compound & symmetry & case & method & lowest Γ-point optical phonon wavenumber from vdW-corrected r2SCAN (negative values denote imaginary modes) [cm-1] & r2SCAN wavenumber of the highest optical mode at Γ excluding the non-analytical term [cm-1] & r2SCAN frequency of the softest cell-doubling mode (imaginary shown as negative) [cm-1] & r2SCAN imaginary soft-mode frequency (most negative value, 0 if none) [cm-1] & r²SCAN maximum phonon frequency ω$_{max}$ [cm-1] & avg. phonon freq. (DFT, r2SCAN) [cm-1] \\
\hline
Cs$_{2}$BaTe$_{2}$ & P$\bar{3}$m1, No. 164 & element: Ba & r2SCAN+rVV10, harmonic & 48 & 94 & 23 & 0 & 123 & 67 \\